PBE+D3(BJ) gives a neutral tin-on-selenium antisite (Sn_Se) (next to 3 Sn) in SnPtSe4 (No. 164) (24-atom cell) (remark: doubtful: it relaxed to a cell whose proportions differ from the given one's by over 8%) a D(E) averaged from about 0.4 eV below to about 0.4 eV above EF of 0.295 states/eV per atom.